Q: What does DFT (PBEsol) give for Au₂Ag₂In (C2/m)?
A: The lowest optical phonon at the zone centre (negative if imaginary) is 68.72 cm⁻¹, the electron-phonon coupling constant λ is 0.310 and the electrons' mean free path at 300 K is 17.18 nm.

Measurements on Ca2Si (Pnma) find a band gap of 0.9 eV (298 K, from conductivity slope or optical absorption edge, not stated which).
Q: What does r2SCAN meta-GGA give for Ca2Si (Fm-3m)?
A: The theoretical smallest direct gap is 0.784 eV.

Task: estimate the PET-OMat-S (machine-learned potential) result for Sc₂CoAg (P4/mmm) (remark: doubtful: it relaxed to a cell whose proportions differ from the given one's by over 8%).
Answer: energy of formation -0.34 eV per atom

Task: estimate the r2SCAN meta-GGA result for GaAl₃P₃Sb (Cm) (-3% uniaxial deformation along [010]).
Answer: lowest optical phonon at the zone centre (negative if imaginary) 63.61 cm⁻¹

Task: estimate the PET-OMat-S (machine-learned potential) result for Cu₄SnSb₁₀ (R3m).
Answer: elastic constant C44 13.66 GPa, Poisson's ratio (Hill average) 0.291, longitudinal speed of sound in a polycrystal 3.164 km/s, transverse speed of sound in a polycrystal 1.718 km/s and elastic Debye temperature 178.2 K

Q: What does HSE06 hybrid DFT give for Ag2GeO3 (P212121)?
A: The energy of formation is -0.88 eV per atom.

Q: What does MACE-MPA-0 (machine-learned potential) give for BaHBrCl (Pm) (-0.5% isotropic strain within the (001) plane)?
A: The volume is 28.0 Å³ per atom.

Q: What does DFT-LDA give for YNi₃Zn₂ (P6/mmm) (using the YNi₃Cu₂ cell parameters)?
A: The density of states within about 0.2 eV of the Fermi level is 0.502 states/eV per atom and the largest spin moment on one atom is 0.000 μB.

Task: estimate the rVV10 result for SbS₂ (C2/m).
Answer: energy of formation -0.35 eV per atom

In the lab, LiNbO3 (R3c) shows an optical gap of 3.8 eV (optical absorption).
Task: estimate the optB86b-vdW result for ilmenite-type lithium niobate (R3̄).
Answer: theoretical band gap 3.91 eV

Q: What does DFT (PBEsol) give for Cu₃In₂ (P3̄m1)?
A: The resistivity times mean free path, ρλ (along c) is 13.88 10⁻¹⁶ Ω m².

Q: What does HLE17 give for Au₂CuSn (Pm) (remark: doubtful)?
A: The mean Fermi velocity is 9.319 10⁵ m/s.

Task: estimate the r2SCAN+SOC result for Cd₃Sn₂Te₅ (C2/m) (remark: doubtful: it includes the strain energy of another functional's geometry).
Answer: energy of formation -0.34 eV per atom

Task: estimate the DFT (PBEsol) result for Sr₂OPo (P4/nmm).
Answer: theoretical smallest direct gap 1.693 eV

Task: estimate the r2SCAN meta-GGA result for CuGa₂AsS₂ (I4̄m2).
Answer: volume 20.0 Å³ per atom

As measured, OsSi2 (Cmce) has a formation enthalpy of -114.7 kJ/mol.
Task: estimate the r2SCAN meta-GGA result for OsSi2 (Fm-3m).
Answer: energy of formation -0.11 eV per atom